1. Al2PSb (11-20) (R3m), 6.2 Å thick: DFT-PBE mean nearest-neighbour (NN) spacing 2.442 angstrom, slab thickness between the outermost nuclei 4.968 angstrom, shortest interatomic distance d_min 2.336 angstrom
2. AlGaIn2P4 (Cm): DFT-PBEsol average distance from Ga to its 4 nearest neighbors 2.383 angstrom, average distance from Al to its 4 nearest neighbors 2.396 angstrom